Calculated properties

formula; space group; system; functional; remark; result
Ba2NbSnO6; P4/mmm; -; DFT-PBEsol; -; density of states within about 0.2 eV of the Fermi energy 0.277 states/eV per atom
HfMnAu₆; C2/m, monoclinic; -; hybrid DFT (HSE06); -; "density of states within about 0.2 eV of the Fermi energy 0.267 states/eV per atom; spin polarisation near the Fermi level 3.31 %; maximum spin magnetic moment on a single atom 4.617 Bohr magnetons"
CrV2NbN4; R3m; -; OFR2; doubtful; "density of states within about 0.2 eV of the Fermi energy 0.669 states/eV per atom; spin polarisation near the Fermi level 5.91 %; maximum spin magnetic moment on a single atom 2.553 Bohr magnetons"
PdCoNiAuIn₆; Pm, monoclinic; -; DFT (LDA); -; density of states within about 0.2 eV of the Fermi energy 0.368 states/eV per atom
IrNi₄CuAl₄; Cm, monoclinic; -; WC; -; density of states within about 0.2 eV of the Fermi energy 0.425 states/eV per atom
Mn2W3Sn; Cmmm; -; DFT-PBEsol; -; "density of states within about 0.2 eV of the Fermi energy 0.620 states/eV per atom; spin polarisation near the Fermi level 52.40 %; maximum spin magnetic moment on a single atom 1.127 Bohr magnetons"
SrLi₂Pd; Cmcm, orthorhombic; -; MS-B86bl; -; density of states within about 0.2 eV of the Fermi energy 0.369 states/eV per atom
LaNi₂AsN; Cmcm, orthorhombic; under +3% shear between [001] and [010]; DFT-PBEsol; -; "density of states within about 0.2 eV of the Fermi energy 0.699 states/eV per atom; E_strain 3.025 meV atom⁻¹; shear component of the stress tensor 2.264 GPa"
CdGaBiSe; R3m, rhombohedral; -; DFT (r2SCAN); -; "density of states within about 0.2 eV of the Fermi energy 0.028 states/eV per atom; Hill-averaged shear modulus GH 20.53 GPa; Young's modulus E in the Hill approximation 53.66 GPa; elastic modulus C11 78.29 GPa; elastic modulus C12 31.82 GPa; elastic modulus C13 26.91 GPa"
HfZr3Sb2As2; P3m1; -; DFT-PBEsol; doubtful; density of states within about 0.2 eV of the Fermi energy 0.242 states/eV per atom
CrCo₂; Cmcm, orthorhombic; (001) plane strained biaxially by +2%, remaining dimensions unchanged; DFT-PBEsol; -; "density of states within about 0.2 eV of the Fermi energy 1.166 states/eV per atom; E_strain 17.03 meV atom⁻¹; mean in-plane stress (negative in compression) 12.55 GPa"
GaBPAs; R3m; -; WC; -; density of states within about 0.2 eV of the Fermi energy 0.051 states/eV per atom
AuAgCo₂In₂; P3m1, trigonal; -; PBEsol+SOC; -; "density of states within about 0.2 eV of the Fermi energy 0.958 states/eV per atom; maximum spin magnetic moment on a single atom 1.279 Bohr magnetons; magnitude of the largest atomic orbital magnetic moment 0.119 Bohr magnetons"
TiMoN₂; P3̄m1, trigonal; -; DFT (r2SCAN); -; density of states within about 0.2 eV of the Fermi energy 0.331 states/eV per atom
Lu₂Mo₂C₃; C2/m, monoclinic; +0.75% equibiaxial strain in (001); DFT (r2SCAN); -; "density of states within about 0.2 eV of the Fermi energy 0.303 states/eV per atom; E_strain 1.589 meV atom⁻¹; mean in-plane stress (negative in compression) 2.675 GPa"
FeNiCu2; P4mm; -; PBEsol+SOC; -; "density of states within about 0.2 eV of the Fermi energy 0.692 states/eV per atom; maximum spin magnetic moment on a single atom 2.483 Bohr magnetons; magnitude of the largest atomic orbital magnetic moment 0.061 Bohr magnetons"
Mn₂B; I4/mcm, tetragonal; -; PBEsol+SOC; -; density of states within about 0.2 eV of the Fermi energy 0.824 states/eV per atom
Mg₂Ge₂Se₃Te₃; Cm, monoclinic; +1% equibiaxial strain in (001); rev-vdW-DF2; -; "density of states within about 0.2 eV of the Fermi energy 0.139 states/eV per atom; E_strain 0.689 meV atom⁻¹; mean in-plane stress (negative in compression) 0.429 GPa"
CrCo₅; P4/mmm, tetragonal; -; DFT-PBEsol; -; "density of states within about 0.2 eV of the Fermi energy 1.340 states/eV per atom; spin polarisation near the Fermi level -34.52 %; maximum spin magnetic moment on a single atom 1.592 Bohr magnetons"
Y2Pd3ZnSi4; P-4m2; -2% biaxial strain in the (001) plane; DFT-PBEsol; -; "density of states within about 0.2 eV of the Fermi energy 0.302 states/eV per atom; mean in-plane stress (negative in compression) -1.181 GPa"
La3LuPt4Sn2; Amm2; -; DFT (r2SCAN); -; density of states within about 0.2 eV of the Fermi energy 0.497 states/eV per atom
Zr₂Ti₂Au; Cmmm, orthorhombic; -; DFT (LDA); -; density of states within about 0.2 eV of the Fermi energy 1.150 states/eV per atom
Mg₂Y₃Sn; P3̄m1, trigonal; -2.4% equibiaxial strain in (0001); DFT-PBEsol; -; "density of states within about 0.2 eV of the Fermi energy 0.748 states/eV per atom; E_strain 13.74 meV atom⁻¹; mean in-plane stress (negative in compression) -3.684 GPa"
Ti₆Ge₂Pt; P6̄2m, hexagonal; cell parameters taken from Ti₆Ge₂Si; DFT (LDA); -; density of states within about 0.2 eV of the Fermi energy 1.333 states/eV per atom
Mg₂Ga; P6̄2m, hexagonal; -; mBEEF; -; density of states within about 0.2 eV of the Fermi energy 0.322 states/eV per atom
TiCo₂P₂; I4/mmm, tetragonal; -; hybrid DFT (HSE06); -; "density of states within about 0.2 eV of the Fermi energy 0.249 states/eV per atom; spin polarisation near the Fermi level -8.94 %; maximum spin magnetic moment on a single atom 0.733 Bohr magnetons"
Ti₂Nb₂MoNi; P4mm, tetragonal; -3% equibiaxial strain in (110); HISS; -; density of states within about 0.2 eV of the Fermi energy 0.728 states/eV per atom
PdNb2S6; C2/m; at 1 GPa; rVV10; -; density of states within about 0.2 eV of the Fermi energy 0.173 states/eV per atom
PtNi3; I4/mmm; -; r²SCAN+rVV10; -; "density of states within about 0.2 eV of the Fermi energy 1.179 states/eV per atom; spin polarisation near the Fermi level -77.58 %; maximum spin magnetic moment on a single atom 0.858 Bohr magnetons"
ordered Y₂Se₀.₅Te₂.₅; C2/m, monoclinic; -2.4% equibiaxial strain in (010); DFT (r2SCAN); -; "density of states within about 0.2 eV of the Fermi energy 0.094 states/eV per atom; E_strain 9.428 meV atom⁻¹; mean in-plane stress (negative in compression) -1.889 GPa"
Pd₃Se₄; C2/m, monoclinic; -1.5% uniaxial strain parallel to [100]; hybrid DFT (HSE06); -; density of states within about 0.2 eV of the Fermi energy 0.344 states/eV per atom
Hf₂ZrS₄Te₂; P3m1, trigonal; -; vdW-DF-C09; -; density of states within about 0.2 eV of the Fermi energy 0.247 states/eV per atom